Computed values

crystal, space group, theory, remark, energy of mixing from SrTiO3 and SrSnO3 in the I4/mcm structure [meV/atom]
Sr2TiSnO6, "I4/m, no. 87", DFT (PBEsol), doubtful: the cell and its end members may not have kept one structure, 5.228